InPtLa3 in P2_1/m was studied in r2SCAN, where its plasma frequency equals 2.19 eV, its rms Fermi velocity equals 2.37 ×10⁵ m/s, its resistivity times mean free path equals 26.8 ×10⁻¹⁶ Ω m², its lowest plasma frequency equals 2.01 eV, its highest plasma frequency equals 2.40 eV and its resistivity times mean free path along best axis equals 23.7 ×10⁻¹⁶ Ω m².